Computed values

PBEsol ΔSCF on r2SCAN+rVV10 geometries predicts that a surface Cu atom (bonded to O, and to Zn of the adsorbate; 1.2 Å below the adsorbate-free surface's top heavy atom) beside reacted ZnEt2 (split into C2H5Zn (on Cu and O) and C2H5O (with O from the slab, with no bond to the surface)) on bare Cu2O(111) (coverage 0.81 per nm²) (remark: its lab check passed, but had no case like this; another termination may be more stable; the surface is metastable, as it has a lower form; includes a rearrangement of the slab; other products may be lower; less sure for a transition metal in a compound) has a core-level Cu 2p3/2 binding-energy shift (relative to the substrate's own line) of 0.45 eV.